Computed values

formula	system	functional	remark	¹⁴N HFC principal value A_ii (lowest in magnitude) [MHz]	principal component of A(¹⁴N) with the second-largest magnitude [MHz]	largest-magnitude principal value of the ¹⁴N hyperfine tensor [MHz]	core polarisation term of the ¹⁴N isotropic HFCC [MHz]
aluminum nitride (AlN)	potassium atom occupying an aluminum lattice site, charge +1, spin 3/2, about C3v symmetry, nucleus: N with 3 Al at 1.82 to 1.83 Å and 1 K at 2.39 Å, 3.78 Å from the atom with the most spin	HSE06	a state with opposed spins is lower; the ground state is unsure	-0.20	-0.20	1.89	-0.65